Calculated properties

| crystal | symmetry | system | functional | result |
|---|---|---|---|---|
| HfGe2 | Pmmn | interstitial He | r²SCAN | binding energy of one added He atom -2.35 eV; volume that one added He atom takes up 7.0 Å³; change of the cell's net moment with one He atom added 0.00 μB |
| MgAu3 | I4/mmm | - | r²SCAN | bulk modulus 126 GPa |
| MoMnN2 | P6_3/mmc | - | r²SCAN | largest atomic moment 3.93 μB; magnetisation 0.00 T; lead of parallel spins over the best other order -169 meV per magnetic atom |
| (001) CrAlCaO4 surface | P-1 | - | r²SCAN | surface energy 1.3 J/m² |
| Mg5InRhSn11O30 | Cm | - | an optimally tuned hybrid with spin-orbit coupling | calculated band gap 2.6 eV |
| Lu2O4 | C2/m | - | r²SCAN | elongation of the equilibrium shape 1.12; flatness of the equilibrium shape 1.04; share of the equilibrium shape on its main form of face 59 %; mean surface energy of the equilibrium shape 1.11 J/m²; formation energy of a 5 nm particle -3.077 eV per atom; sphericity of the equilibrium shape 0.84 |
| (01-18) SnTe3 surface | R-3m | - | r²SCAN | surface energy 0.1 J/m² |
| La4Ir9B2 | P-3m1 | (0001) surface | r2SCAN+rVV10 | surface energy 2.1 J/m² |
| PaLi3O4 | Pm-3n | - | r²SCAN | formation energy -2.7 eV per atom |
| Na3GeTeSe2 | P2_1/c | - | r2SCAN+rVV10 | formation energy -0.9 eV per atom |
| Hf2ScYSrN5 | P6_3mc | - | r²SCAN | magnetic moment 0.0 μB per atom |
| GaNaSe2 | I-42d | - | the study of doping limits (r2SCAN+rVV10, against HSE06's band edges) | n-type doping limit below the conduction-band bottom 0.87 eV |
| IrTe3 | Im-3 | (100) surface | r2SCAN+rVV10 | work function 4.9 eV |
| AgK | Pm-3m | - | r2SCAN+rVV10 | magnetic moment 0.0 μB per atom |
| (10-14) SnNiP2S6 surface | R3 | - | r2SCAN+rVV10 | surface energy 0.2 J/m² |
| (112) Al2Au2Pr surface | P4/nmm | - | r²SCAN | adsorption energy of whole NH3 in r2SCAN -1.02 eV |